Simulation summary

At the r²SCAN level, chalcopyrite CuGaS2 in I-42d shows a density of 4.41 g/cm³, an energy above competing phases of -68 meV/atom and a cohesive energy of 3.87 eV/atom. In experiments on it, the density is 4.35 g/cm³ (chalcopyrite).
At the r²SCAN level, cubic tantalum aluminum antimonide (Ta6AlSb) in Pm-3 shows a density of 14.31 g/cm³, an energy above competing phases of 47 meV/atom, a cohesive energy of 6.89 eV/atom and a states at Fermi level of 1.33 per eV per atom.
At the r²SCAN level, interstitial C in MoNiP2 in P63/mmc shows a binding energy of one added C atom of -3.72 eV, a volume that one added C atom takes up of 10.8 Å³ and a change of the cell's net moment with one C atom added of 0.00 μB.
At the the study of doping limits (r²SCAN+rVV10, against HSE06's band edges) level, aluminum arsenide (AlAs) shows a n-type doping limit below the conduction-band bottom of -0.56 eV and a p-type doping limit above the valence-band top of -0.34 eV.
At the the study of adsorption in BEEF-vdW (on RPBE's structures) level, AlB2-type CaGa2(0001) surface shows a spread of the adsorption energy of H over BEEF-vdW's ensemble of 0.19 eV.
At the r²SCAN+rVV10 level, ZrGeTe4 in Cmc21 (temperature: 300) shows a lattice thermal conductivity in its best direction at 300 K by the Boltzmann equation in r2SCAN of 7.44 W/(m K), a mean lattice thermal conductivity with one isotope of each element at 300 K by the Boltzmann equation in r2SCAN of 3.80 W/(m K), a share of the heat-carrying phonons' scattering that is by four-phonon collisions at 300 K by the Boltzmann equation in r2SCAN of 5.0 %, a free path beyond which half of the heat is carried at 300 K by the Boltzmann equation in r2SCAN of 51.1 nm, a lattice thermal conductivity along a at 300 K by the Boltzmann equation in r2SCAN of 7.44 W/(m K) and a lattice thermal conductivity along b at 300 K by the Boltzmann equation in r2SCAN of 1.03 W/(m K).
At the r²SCAN level, cubic perovskite KZnF3 shows a formation energy of -2.84 eV/atom.
At the r²SCAN level, the (1 1 2) surface of orthorhombic titanium rhodium germanide (TiRhGe) in Pnma shows a surface energy of 1.76 J/m2.